HSE06 with spin-orbit coupling where it matters, over all directions run on InGePS [P63mc] finished: CBM effective mass = 0.42 m0